Crystal; Symmetry; Case; experiment; Theory; Result
HfS3; #11; Ir_Hf, 12.5% Ir; undoped HfS3 (ZrSe3 type, P21/m): optical gap = 2.8 eV (optical absorption); HSE06+D3(BJ); "theoretical largest gap near EF 1.201 eV; theoretical E_gap (HOMO-LUMO) 0.426 eV; cell spin magnetic moment 1 μB; maximum local spin moment 0.349 μB"
Bi2O6Sr; #162; Ba_Sr, 1 in 6; -; r²SCAN+SOC; ΔE_sub 0.14 eV
AlAs4Ga5Sb2; #25; neutral V_Sb (next to 2 Al and 2 Ga), 24-atom cell; -; DFT (LDA); theoretical E_gap (HOMO-LUMO) 0.000 eV
PtZnZr; #189; -; -; BEEF-vdW; density of electronic states g(E) within roughly 0.4 eV on either side of the Fermi level 0.664 states/eV per atom
C2N2Ti3V; #123; -; -; PBEsol+DMFT; "maximum dynamically screened moment of a d shell in the paramagnetic state 0.299 μB; max. instantaneous d moment 1.752 μB"
AlN4Sc2Y; #166; neutral Al_Sc, 32-atom cell, from the pure elements; -; DFT-PBEsol; formation energy 2.21 eV
ZrVTe4; P2/m; sheet, 2 layers; -; TM; maximum local spin moment 1.499 μB
(100) FH4K5 surface; #71; 3.9 Å film; -; DFT (r2SCAN); electron affinity (EA) 0.51 eV